HSE06-D3(BJ) on r2SCAN+rVV10 geometries predicts that a single H atom on freestanding pristine hexagonal 2L-SiO2 (remark: barely checked against measurements) has a binding energy (at its deepest site, against the free atom, positive if bound) of 0.10 eV and an energy relative to ½ H2 (at its deepest site) of 2.16 eV.
RPBE//r2SCAN+rVV10 predicts that the reaction Al* + 3 F* + 3 SiH4(g) → Al vacancy + AlH3(g) + 3 SiH3F(g) at a top Al atom (originally bonded to 3 F and 3 O) on fluorinated α-phase Al2O3(0001) with 10.2 F per square nanometre (on a reconstructed surface, cell area 1.37 nm²) (remark: r2SCAN+rVV10 missed its lab check on which materials etch; the starting site has a lower form; the surface has many rebuilt forms, and lower ones may exist) has an overall reaction energy per atom removed of 4.72 eV.